With HSE06 hybrid DFT, we obtain for the As_Si–O_C center in 4H-carborundum (4H polytype, charge +2, spin 1/2, on the hexagonal site of C and the quasi-cubic site of Si, about Cs symmetry, nucleus: C with 3 Si at 1.89 to 1.91 Å and 1 As at 1.90 Å, 1.9 Å from the atom with the most spin, mean of 2 alike) an isotropic ¹³C hyperfine coupling constant of 9.12 MHz, a ¹³C anisotropic hyperfine parameter b (A∥ = a + 2b) of 7.91 MHz, a spin density integrated over the atom's Voronoi cell of 0.070 electrons, a s-orbital spin population in the atom's PAW sphere of 0.002 electrons and an integrated p spin density inside the atomic PAW sphere of 0.035 electrons.